Calculated properties

When CdSnI3Br in Cm is calculated with DFT-LDA (remark: doubtful: it includes the strain energy of another functional's geometry), the energy of mixing from CdSnBr4 and CdSnI4 in the C2/m structure is 6.238 meV/atom.